Calculated properties

Pt3Zn (space group Pm-3m, No. 221), same cell size and shape as Pt3Sn / GGA-PBEsol / elastic stiffness constant C44: 61.89 GPa / Poisson's ratio (Voigt–Reuss–Hill average): 0.342 / isotropic aggregate V_P: 3.478 km s⁻¹ / polycrystalline shear wave velocity: 1.703 km s⁻¹ / θ_D from elastic constants: 225.6 K
Al2Ni (space group Fm-3m, No. 225) / GGA-PBEsol / elastic stiffness constant C44: 53.40 GPa / Poisson's ratio (Voigt–Reuss–Hill average): 0.302 / isotropic aggregate V_P: 6.825 km s⁻¹ / polycrystalline shear wave velocity: 3.634 km s⁻¹ / θ_D from elastic constants: 490.8 K
Co3PdPt2 (space group P4/mmm, No. 123) / EAM (force field) / elastic stiffness constant C44: 97.33 GPa
As2MgSn (space group P3m1, No. 156) / SevenNet-l3i5 (machine-learned potential) / elastic stiffness constant C44: 12.27 GPa / Poisson's ratio (Voigt–Reuss–Hill average): 0.354 / isotropic aggregate V_P: 3.850 km s⁻¹ / polycrystalline shear wave velocity: 1.830 km s⁻¹ / θ_D from elastic constants: 200.8 K
ordered InP0.8As0.2 (space group R3m, No. 160) / GFN1-xTB (tight binding) / elastic stiffness constant C44: 19.16 GPa
AlAs6Ga5 (space group P3m1, No. 156) / GFN1-xTB (tight binding) / elastic stiffness constant C44: 26.01 GPa / Poisson's ratio (Voigt–Reuss–Hill average): 0.261 / empirical Vickers hardness estimate: 4.007 GPa / isotropic aggregate V_P: 4.123 km s⁻¹ / polycrystalline shear wave velocity: 2.345 km s⁻¹ / θ_D from elastic constants: 270.3 K
AgCl2Cu (space group P4/mmm, No. 123) / MACE-MPA-0+D3(BJ) (machine-learned potential) / elastic stiffness constant C44: 9.19 GPa / Poisson's ratio (Voigt–Reuss–Hill average): 0.433 / isotropic aggregate V_P: 3.505 km s⁻¹ / polycrystalline shear wave velocity: 1.206 km s⁻¹ / θ_D from elastic constants: 153.2 K
AuAl5S8 (space group F-43m) / PBE+D4 / elastic stiffness constant C44: 50.54 GPa / Poisson's ratio (Voigt–Reuss–Hill average): 0.334 / isotropic aggregate V_P: 6.108 km s⁻¹ / polycrystalline shear wave velocity: 3.049 km s⁻¹ / θ_D from elastic constants: 387.8 K
ClH2Lu (space group P6/mmm, No. 191) / GGA-PBE / elastic stiffness constant C44: 7.72 GPa / Poisson's ratio (Voigt–Reuss–Hill average): 0.295
lithium lead iodide (LiPbI3) (space group Pm-3m, No. 221) / GGA-PBE / elastic stiffness constant C44: 1.62 GPa / Poisson's ratio (Voigt–Reuss–Hill average): 0.348
ScNbSn4 (space group I422) / PET-OMat-S (machine-learned potential) / elastic stiffness constant C44: 28.02 GPa
ordered Ga0.5Al0.5P (space group P3m1, No. 156), same cell size and shape as GaAlAs2 / PET-OMAD-S (machine-learned potential) / elastic stiffness constant C44: 35.29 GPa
Cd3Pt2Sn (space group R3m, No. 160) / PET-MAD-S 1.6 (machine-learned potential) / elastic stiffness constant C44: 16.87 GPa
CoCuTi2 (space group P4/mmm, No. 123) / EAM (force field) / elastic stiffness constant C44: 87.71 GPa
Cd3Mg3S5Se (space group P3m1, No. 156) / MACE-MPA-0 (machine-learned potential) / elastic stiffness constant C44: 13.75 GPa / Poisson's ratio (Voigt–Reuss–Hill average): 0.359 / isotropic aggregate V_P: 4.552 km s⁻¹ / polycrystalline shear wave velocity: 2.137 km s⁻¹ / θ_D from elastic constants: 243.5 K
As2In3P (space group I-4m2, No. 119) / GGA-PBEsol (remark: doubtful) / elastic stiffness constant C44: 33.61 GPa / Poisson's ratio (Voigt–Reuss–Hill average): 0.312 / empirical Vickers hardness estimate: 3.824 GPa / isotropic aggregate V_P: 4.174 km s⁻¹ / polycrystalline shear wave velocity: 2.180 km s⁻¹ / θ_D from elastic constants: 241.2 K